free-standing α-Ga2O3(10-10) slab (corundum, R-3c) with 10 cation layers, indexed on a 5.0 × 5.0 × 13.4 Å cell, bare / r²SCAN+rVV10 (remark: not checked against measurements) / ⟨q_Bader⟩ of cations in cation layer 1 (surface layer = 1, average of both faces) 1.85 e / ⟨q_Bader⟩ of cations in cation layer 2 (surface layer = 1, average of both faces) 1.96 e / ⟨q_Bader⟩ of cations in cation layer 3 (surface layer = 1, average of both faces) 1.97 e / ⟨q_Bader⟩ of cations in cation layer 4 (surface layer = 1, average of both faces) 1.97 e / ⟨q_Bader⟩ of cations in cation layer 5 (surface layer = 1, average of both faces) 1.98 e